Computed values

A sheet of WSe2 (two layers, turned 180°, Se over W) was studied in DFT-r2SCAN, where its electron affinity equals 3.70 eV. PtAgCu2 [P4/mmm] was studied in DFT-r2SCAN (remark: doubtful: it includes the strain energy of another functional's geometry), where its formation energy equals -0.07 eV per atom.